Computed values

- amorphous ternary oxide containing indium and zinc in a mole ratio of 1 to 2, O atom (bonded to 1 In and 2 Zn; to 2 In and 1 Zn without the defect; 2.73 Å from the defect) at interstitial H (charge -1; as a hydroxyl; nearest metals Zn at 2.5 Å, In at 2.8 Å, Zn at 2.9 Å, Zn at 3.1 Å and In at 3.1 Å): DFT-r2SCAN (remark: not checked against measurements; a learned potential made the glass; it may ionize in a larger cell; metals trap two of the electrons, and in HSE06 such forms are almost never as stable as charge +1; without the cell's charged background, about 0.2 eV higher per unit of positive charge; with the core hole its sign may differ) initial-state oxygen 1s core-electron binding energy minus its mean value in the film without defects -0.27 eV, defect-induced initial-state shift in the O 1s binding energy of the same atom -0.35 eV
- amorphous ternary oxide containing indium and zinc in a mole ratio of 1 to 5, O atom (bonded to 1 In and 3 Zn; 3.39 Å from the defect) at an O vacancy holding two H (charge 0; as two H on metals; the missing O was bonded to 2 In and 2 Zn; nearest metals Zn at 2.1 Å, Zn at 2.1 Å, In at 2.2 Å, In at 2.8 Å and Zn at 3.2 Å): DFT-r2SCAN (remark: not checked against measurements; a learned potential made the glass; with the core hole its sign may differ) initial-state oxygen 1s core-electron binding energy minus its mean value in the film without defects 0.01 eV, defect-induced initial-state shift in the O 1s binding energy of the same atom -0.08 eV
- amorphous In-Ga-Zn-O (In:Ga:Zn = 4:1:1), O atom (bonded to 3 In and 1 Ga; 3.28 Å from the defect) at an O vacancy holding one H (charge -1; as H on metal; the missing O was bonded to 2 In, 1 Ga and 1 Zn; nearest metals In at 1.7 Å, Ga at 1.8 Å, Zn at 2.3 Å, In at 2.5 Å and Zn at 3.8 Å): DFT-r2SCAN (remark: not checked against measurements; a learned potential made the glass; metals trap two of the electrons, and in HSE06 such forms are almost never as stable as charge +1; without the cell's charged background, about 0.2 eV higher per unit of positive charge; with the core hole its sign may differ) initial-state oxygen 1s core-electron binding energy minus its mean value in the film without defects 0.67 eV, defect-induced initial-state shift in the O 1s binding energy of the same atom 0.13 eV
- amorphous ternary oxide containing gallium and zinc in a mole ratio of 1 to 5, O atom (bonded to 4 Zn; 2.63 Å from the defect) at an O vacancy holding one H (charge -1; as H on metal; the missing O was bonded to 4 Zn; nearest metals Zn at 1.6 Å, Zn at 1.8 Å, Zn at 2.1 Å, Zn at 2.3 Å and Zn at 3.1 Å): DFT-r2SCAN (remark: not checked against measurements; a learned potential made the glass; it may ionize in a larger cell; metals trap two of the electrons, and in HSE06 such forms are almost never as stable as charge +1; without the cell's charged background, about 0.2 eV higher per unit of positive charge; with the core hole its sign may differ) initial-state oxygen 1s core-electron binding energy minus its mean value in the film without defects -0.16 eV, defect-induced initial-state shift in the O 1s binding energy of the same atom -0.20 eV
- amorphous In-Ga-Zn-O (In:Ga:Zn = 3:1:1), O atom (bonded to 2 In and 1 Ga; 2.63 Å from the defect) at an O vacancy holding two H (charge 0; as two H on metals; the missing O was bonded to 3 In and 1 Zn; nearest metals In at 2.1 Å, In at 2.1 Å, Zn at 2.3 Å, In at 2.5 Å and Zn at 2.9 Å): DFT-r2SCAN (remark: not checked against measurements; a learned potential made the glass; with the core hole its sign may differ) initial-state oxygen 1s core-electron binding energy minus its mean value in the film without defects -0.45 eV, defect-induced initial-state shift in the O 1s binding energy of the same atom -0.11 eV
- amorphous ternary oxide containing gallium and zinc in a mole ratio of 5 to 1, O atom (bonded to 2 Ga and 1 Zn; 3.26 Å from the defect) at interstitial H (charge +1; as a hydroxyl; nearest metals Ga at 2.4 Å, Ga at 2.4 Å, Ga at 2.8 Å, Ga at 3.0 Å and Ga at 3.1 Å): DFT-r2SCAN (remark: not checked against measurements; a learned potential made the glass; without the cell's charged background, about 0.2 eV higher per unit of positive charge; with the core hole its sign may differ) initial-state oxygen 1s core-electron binding energy minus its mean value in the film without defects 0.29 eV, defect-induced initial-state shift in the O 1s binding energy of the same atom 0.03 eV
- amorphous In-Ga-Zn-O (In:Ga:Zn = 1:4:1), O atom (bonded to 1 In and 2 Ga; 3.20 Å from the defect) at interstitial H (charge -1; as a hydroxyl; nearest metals Ga at 2.4 Å, Ga at 2.7 Å, In at 2.8 Å, In at 3.0 Å and Ga at 3.1 Å): DFT-r2SCAN (remark: not checked against measurements; a learned potential made the glass; metals trap two of the electrons, and in HSE06 such forms are almost never as stable as charge +1; without the cell's charged background, about 0.2 eV higher per unit of positive charge; with the core hole its sign may differ) initial-state oxygen 1s core-electron binding energy minus its mean value in the film without defects -0.01 eV, defect-induced initial-state shift in the O 1s binding energy of the same atom -0.11 eV
- amorphous ternary oxide containing indium and gallium in a mole ratio of 3 to 1, O atom (neighbours Ga at 1.85 Å (which has 4 O), Ga at 1.94 Å (5 O), In at 2.09 Å (5 O); 2.83 Å from the defect) at an O vacancy holding one H (charge +1; as H on metal; the missing O was bonded to 3 In; nearest metals In at 2.2 Å, In at 2.5 Å, In at 2.6 Å, In at 2.8 Å and Ga at 3.0 Å): DFT-r2SCAN (remark: not checked against measurements; a learned potential made the glass; without the cell's charged background, about 0.2 eV higher per unit of positive charge; with the core hole its sign may differ) initial-state oxygen 1s core-electron binding energy minus its mean value in the film without defects 0.33 eV, defect-induced initial-state shift in the O 1s binding energy of the same atom -0.28 eV
- amorphous ternary oxide containing gallium and zinc in a mole ratio of 1 to 1, O atom (bonded to 2 Ga and 2 Zn; 3.20 Å from the defect) at an O vacancy holding two H (charge +2; as one H on metal and a hydroxyl; the missing O was bonded to 2 Ga and 1 Zn; nearest metals Ga at 1.7 Å, Ga at 1.9 Å, Zn at 2.3 Å, Zn at 2.7 Å and Ga at 3.4 Å): DFT-r2SCAN (remark: not checked against measurements; a learned potential made the glass; without the cell's charged background, about 0.2 eV higher per unit of positive charge; with the core hole its sign may differ) initial-state oxygen 1s core-electron binding energy minus its mean value in the film without defects 0.77 eV, defect-induced initial-state shift in the O 1s binding energy of the same atom 0.14 eV
- Ga$_2$O$_3$ with an amorphous structure, O atom (bonded to 3 Ga; 3.93 Å from the defect) at an O vacancy holding two H (charge +2; as one H on metal and a hydroxyl; the missing O was bonded to 3 Ga; nearest metals Ga at 1.7 Å, Ga at 2.1 Å, Ga at 2.9 Å, Ga at 3.3 Å and Ga at 3.4 Å): DFT-r2SCAN (remark: not checked against measurements; a learned potential made the glass; without the cell's charged background, about 0.2 eV higher per unit of positive charge; with the core hole its sign may differ) initial-state oxygen 1s core-electron binding energy minus its mean value in the film without defects -0.68 eV, defect-induced initial-state shift in the O 1s binding energy of the same atom 0.10 eV
- amorphous In-Ga-Zn-O (In:Ga:Zn = 5:1:6), O atom (bonded to 2 In and 2 Zn; to 1 In and 3 Zn without the defect; 2.50 Å from the defect) at an O vacancy (charge +2; the missing O was bonded to 1 In and 2 Zn; nearest metals In at 2.2 Å, Zn at 2.7 Å, Zn at 2.8 Å, Zn at 2.8 Å and Zn at 3.0 Å): DFT-r2SCAN (remark: not checked against measurements; a learned potential made the glass; includes a lasting rearrangement of the glass; without the cell's charged background, about 0.2 eV higher per unit of positive charge; with the core hole its sign may differ) initial-state oxygen 1s core-electron binding energy minus its mean value in the film without defects 0.13 eV, defect-induced initial-state shift in the O 1s binding energy of the same atom 0.20 eV
- amorphous In-Zn oxide (In:Zn = 5:1), O atom (bonded to 2 In and 2 Zn; 3.74 Å from the defect) at interstitial H (charge +1; as a hydroxyl; nearest metals Zn at 2.4 Å, In at 2.6 Å, In at 2.7 Å, In at 2.8 Å and Zn at 2.8 Å): DFT-r2SCAN (remark: not checked against measurements; a learned potential made the glass; without the cell's charged background, about 0.2 eV higher per unit of positive charge; with the core hole its sign may differ) initial-state oxygen 1s core-electron binding energy minus its mean value in the film without defects -0.14 eV, defect-induced initial-state shift in the O 1s binding energy of the same atom 0.13 eV
- amorphous In-Ga-Zn oxide (In:Ga:Zn = 3:1:2), O atom (bonded to 2 In and 1 Ga; 2.38 Å from the defect) at interstitial H (charge -1; as H on metal; nearest metals Zn at 1.7 Å, In at 1.8 Å, In at 2.8 Å, In at 2.8 Å and Ga at 3.4 Å): DFT-r2SCAN (remark: not checked against measurements; a learned potential made the glass; usually not the lowest form at this charge; without the cell's charged background, about 0.2 eV higher per unit of positive charge; with the core hole its sign may differ) initial-state oxygen 1s core-electron binding energy minus its mean value in the film without defects -0.65 eV, defect-induced initial-state shift in the O 1s binding energy of the same atom 0.02 eV
- amorphous In-Ga-Zn-O (In:Ga:Zn = 1:3:2), O atom (bonded to 1 In and 2 Ga; 2.62 Å from the defect) at interstitial H (charge -1; as H on metal; nearest metals Ga at 1.6 Å, Zn at 1.8 Å, Ga at 3.1 Å, In at 3.2 Å and Ga at 3.3 Å): DFT-r2SCAN (remark: not checked against measurements; a learned potential made the glass; usually not the lowest form at this charge; without the cell's charged background, about 0.2 eV higher per unit of positive charge; with the core hole its sign may differ) initial-state oxygen 1s core-electron binding energy minus its mean value in the film without defects -0.25 eV, defect-induced initial-state shift in the O 1s binding energy of the same atom 0.00 eV
- amorphous ternary oxide containing gallium and zinc in a mole ratio of 2 to 1, O atom (bonded to 2 Ga and 1 Zn; 3.21 Å from the defect) at an O vacancy holding two H (charge 0; as two H on metals; the missing O was bonded to 2 Ga and 2 Zn; nearest metals Ga at 2.2 Å, Ga at 2.4 Å, Zn at 2.5 Å, Zn at 2.6 Å and Ga at 3.6 Å): DFT-r2SCAN (remark: not checked against measurements; a learned potential made the glass; with the core hole its sign may differ) initial-state oxygen 1s core-electron binding energy minus its mean value in the film without defects 0.17 eV, defect-induced initial-state shift in the O 1s binding energy of the same atom 0.39 eV
- amorphous ternary oxide containing gallium and zinc in a mole ratio of 1 to 2, O atom (bonded to 1 Ga and 3 Zn; 3.81 Å from the defect) at interstitial H (charge +1; as a hydroxyl; nearest metals Ga at 2.5 Å, Zn at 2.5 Å, Zn at 2.8 Å, Ga at 3.0 Å and Zn at 3.3 Å): DFT-r2SCAN (remark: not checked against measurements; a learned potential made the glass; includes a lasting rearrangement of the glass; without the cell's charged background, about 0.2 eV higher per unit of positive charge; with the core hole its sign may differ) initial-state oxygen 1s core-electron binding energy minus its mean value in the film without defects 0.13 eV, defect-induced initial-state shift in the O 1s binding energy of the same atom -0.05 eV